Computed values

- ZrHfCu (space group P4/nmm, tetragonal): DFT (PBEsol) volume per atom 18.4 A^3/atom
- Hf2TaCo9 (space group R-3m, rhombohedral), +2.25% biaxial strain parallel to (0001): DFT (PBEsol) calculated bandgap energy 0.00 eV
- Rb2CdTiO4 (space group I-4): DFT (r2SCAN) density 4.413 g/cc, mean nearest-neighbour (NN) spacing 2.135 Å, unit-cell parameter a 6.090 Å, unit cell dimension c 8.019 Å, mean distance between the rubidium site and the 4 closest atoms 2.896 Å
- ordered Hg0.5Zn0.5Se0.25Te0.75 (space group P3m1, trigonal): SevenNet-0+D3(BJ) (machine-learned potential) (remark: without LO-TO splitting) maximum zone-center phonon frequency (no LO-TO splitting) 198 1/cm
- NiCo5Ge3 (space group P63/mcm), at 4 GPa: DFT (r2SCAN) net spin moment 0.29 μB/atom
- Ni2VPO7 (space group Cm, monoclinic), two-up, one-down spin sequence: DFT (r2SCAN) net spin moment 0.12 μB/atom
- Ru2CuAl3 (space group P4/mmm, tetragonal): vdW-DF3-opt1 volume per atom 13.2 A^3/atom
- ZrNbTi2V2Ru2 (space group P-4m2, tetragonal): DFT (r2SCAN) volume per atom 16.0 A^3/atom